Computed values

With r2SCAN with half a core hole, we obtain for an O atom (of a hydroxyl; neighbours Zn at 1.94 Å (which has 4 O), In at 2.11 Å (5 O); H at 0.990 Å; 0.99 Å from the defect) at interstitial H (charge +1; as a hydroxyl; nearest metals Zn at 2.5 Å, In at 2.6 Å, Ga at 2.9 Å, Zn at 2.9 Å and Zn at 3.1 Å) in InGaZnO4 quenched into the amorphous state at 3 K ps⁻¹ (1 eV line broadening, absolute energy scale set by the measured peak of ZnO) (remark: such values missed their lab check; a learned potential made the glass; includes a lasting rearrangement of the glass) a X-ray absorption onset E_onset at the O K edge (0.25 Mb criterion) of 532.80 eV, an E_centroid (O K-edge XAS, 528–548 eV) of 540.23 eV, an O K-edge XAS peak position (1st of 4 peaks) of 534.1 eV, an E_peak (O K-edge XAS, 2nd of 4 peaks) of 536.6 eV, an energy of the 3rd of 4 peaks in the O K-edge XAS spectrum of 539.5 eV and an O K-edge NEXAFS peak position (4th of 4) of 541.5 eV.